DFT results

Within r2SCAN, the (101) surface of CaY6TcSi8O28 (P1) is found to have a surface formation energy of 1.2 J/m2. Within r2SCAN, BaPbZr2O6 (No. 146) is found to have a computed electronic band gap of 4.0 eV.